- 14H-SiC (P3m1), +1.5% biaxial strain in the (10-10) plane, other dimensions held: DFT (PBE) direction-averaged in-plane stress σ_ip (positive for tension) 7.881 GPa
- TaW6 (C2/m), -3.6% biaxial strain in the (001) plane, other dimensions held: DFT (r2SCAN) direction-averaged in-plane stress σ_ip (positive for tension) -30.42 GPa
- Sc3InGa2N6 (P3m1), -3.6% biaxial strain in the (0001) plane, other dimensions held: DFT (r2SCAN) direction-averaged in-plane stress σ_ip (positive for tension) -23.44 GPa
- monoclinic lutetium tantalum oxide (LuTaO4) (P2/c, No. 13), under biaxial strain of +1.5% in the (001) plane: DFT (PBE) direction-averaged in-plane stress σ_ip (positive for tension) 3.688 GPa
- TaSbO5 (P2/m), +2.4% biaxial strain in the (001) plane: AM05 direction-averaged in-plane stress σ_ip (positive for tension) 6.465 GPa
- Pt2Cu3Al5 (P4/mmm), +1.5% biaxial strain in the (001) plane: DFT (r2SCAN) direction-averaged in-plane stress σ_ip (positive for tension) 2.263 GPa
- tetragonal KNa3Ga6 intermetallic (I4mm, No. 107), under biaxial strain of +3% in the (001) plane: DFT-LDA direction-averaged in-plane stress σ_ip (positive for tension) 2.688 GPa
- hexagonal strontium copper antimonide (SrCuSb) (P63/mmc, No. 194), under biaxial strain of +1% in the (0001) plane: DFT (PBEsol) (remark: doubtful) direction-averaged in-plane stress σ_ip (positive for tension) 1.452 GPa